First-principles data

With r²SCAN, we obtain for zirconium incorporated on the niobium sublattice (Zr$_{Nb}$) (site 1 of 2) in NbSiC$_{2}$ in P3m1, trigonal (1 out of 8) a substitution energy E$_{sub}$ of -0.36 eV.